Calculated properties

With HSE06, we obtain for the Pt_Si–N_Si pair in Si (charge 0, spin 1/2, about C1 symmetry, nucleus: Si with 4 Si at 2.35 to 2.36 Å, 5.98 Å from the atom with the most spin) (remark: this charge is never the stable one) a spin-up minus spin-down electron count in the atom's Voronoi cell of 0.031 electrons, a spin-up minus spin-down s occupation in the atom's PAW sphere of 0.003 electrons, a site-projected net spin of p character (PAW sphere) of 0.012 electrons and a d contribution to the site's PAW-sphere spin magnetisation of 0.001 electrons.